Calculated properties

Compound & Space group & System & Theory & Result & experimental value \\
\hline
monoclinic Ti2ZrHfO8 & P2 & - & r2SCAN meta-GGA & length of lattice vector a 4.721 Å; lattice parameter b 5.636 Å; c-axis lattice parameter 5.094 Å & - \\
Ta2NbN3 & Cm & C substituting for N (next to 1 Nb and 5 Ta), 16.7% C & DFT (PBEsol) & length of lattice vector a 7.659 Å; lattice parameter b 2.944 Å; c-axis lattice parameter 5.840 Å; mean dopant-site bond length (CN = 6) 2.219 Å; volume change per atom 0.797 % & - \\
rhombohedral tungsten trioxide (WO3) & R-3c & - & DFT (PBE) & length of lattice vector a 5.413 Å; c-axis lattice parameter 13.29 Å; density ρ 6.853 g/cc; mean NN distance 1.917 Å; W–neighbour distance averaged over the 6 closest atoms 1.917 Å & WO3 (P21/c): density = 7.16 g/cm³ \\
monoclinic Ge5Si7 & Cm & - & DFT (PBEsol) & length of lattice vector a 20.32 Å; lattice parameter b 3.920 Å; c-axis lattice parameter 6.777 Å; angle between the a and c axes of the conventional cell 109.4 ° & - \\